a learned potential, on a structure that the potential relaxed and DFT didn't gives lanthanum yttrium nickel bromide (LaYNiBr) [Pnma] a V_MLIP (MLIP-relaxed geometry, not DFT-relaxed) of 27.29 Å3/atom, a MLIP formation energy (MLIP-relaxed structure, no DFT relaxation) of -0.898 eV/atom and a MLP-predicted formation energy with respect to competing phases for a structure relaxed by the MLP only, without DFT of 98 meV/atom.

a learned potential, on a structure that the potential relaxed and DFT didn't gives cesium tungsten arsenide (CsW2As2) [I4/mmm] a V_MLIP (MLIP-relaxed geometry, not DFT-relaxed) of 23.83 Å3/atom, a MLIP formation energy (MLIP-relaxed structure, no DFT relaxation) of -0.175 eV/atom and a MLP-predicted formation energy with respect to competing phases for a structure relaxed by the MLP only, without DFT of 106 meV/atom.

a learned potential, on a structure that the potential relaxed and DFT didn't gives La4AsO4I [C2/m] a V_MLIP (MLIP-relaxed geometry, not DFT-relaxed) of 21.30 Å3/atom, a MLIP formation energy (MLIP-relaxed structure, no DFT relaxation) of -3.147 eV/atom and a MLP-predicted formation energy with respect to competing phases for a structure relaxed by the MLP only, without DFT of 12 meV/atom.

a learned potential, on a structure that the potential relaxed and DFT didn't gives palladium platinum silicide (PdPt4Si) [I4/mcm] a V_MLIP (MLIP-relaxed geometry, not DFT-relaxed) of 14.42 Å3/atom, a MLIP formation energy (MLIP-relaxed structure, no DFT relaxation) of -0.334 eV/atom and a MLP-predicted formation energy with respect to competing phases for a structure relaxed by the MLP only, without DFT of 36 meV/atom.